DFT results

gas-phase reaction MoEt6 → MoEt5 + Et
functional: a collision-limit estimate on ωB97M(2)//PBE0-D3(BJ)
remark: not checked against measurements
common logarithm of an upper bound on the high-pressure-limit rate constant in s⁻¹ at 200 °C: 10.1
common logarithm of an upper bound on the high-pressure-limit rate constant in s⁻¹ at 300 °C: 12.0

amorphous In-Ga-Zn oxide (In:Ga:Zn = 5:1:3), In atom (bonded to 6 O at 2.11 to 2.32 Å), defect-free, quenched sample 2
functional: HSE06 on r2SCAN geometries
remark: such values missed their lab check, which had only other elements; a learned potential made the glass
QCC C_Q for In-115: 205 MHz